Computed values

HSE06 hybrid DFT predicts that a V_Ge center in the near-interface region of SiO2-on-Si0.5Ge0.5(001) with Si0.5Ge0.5 strained in plane to Si (at a depth of 9.1 Å in the Si0.5Ge0.5 from interface 2, with 2 Ge + 2 Si as nearest neighbors) (remark: one site in one model; one charge is only metastable; a nearby site is lower; a lower state of another sort isn't counted; not converged with the cell's size; this method missed its lab check; includes rebonding) has a Franck–Condon (vertical) charge transition level, -2 → -3, above the Si0.5Ge0.5 valence band edge of 1.31 eV, a reorganization energy in the final charge state, q = -2 → -3 of 0.30 eV, a Franck–Condon (vertical) charge transition level, -3 → -2, above the Si0.5Ge0.5 valence band edge of 0.88 eV, a reorganization energy in the final charge state, q = -3 → -2 of 0.12 eV and a mass-weighted structural difference between the equilibrium geometries in charge states -2 and -3 of 8.7 amu^½ Å.